Calculated properties

r2SCAN meta-GGA gives CsCuSe4 (cesium copper selenide) (space group P2_12_12_1) an energy liberated on incorporation of O2 of 2.77 eV per molecule and a first-step O2 uptake by mass of 6.2 %. r2SCAN meta-GGA predicts that RuAsP (space group Pmn2_1) has an energy liberated on incorporation of O2 of 5.31 eV per molecule and a first-step O2 uptake by mass of 9.7 %.